Compound & Case & Functional & Remark & Energy change on moving the solute from a substitutional site in bulk WSi$_{2}$ to the segregation site [eV] \\
\hline
Cu substituting for Si at the (211) twin boundary in C11b WSi2 & substituting for Si 1.2 Å from the boundary plane, one solute atom per 0.85 nm² & r2SCAN & not checked against measurements & -0.19 \\